Simulation summary

Crystal & Case & Functional & Remark & Minimum segregation energy over all sites, relative to a substitutional site in bulk Mo (negative if bound) [eV] \\
\hline
palladium at the [1$\bar{1}$0] tilt Σ3 (112) symmetric coincidence-site-lattice grain boundary in BCC Mo & solute coverage of one atom per 0.73 nm² & r²SCAN & this method missed its lab check & -0.52 \\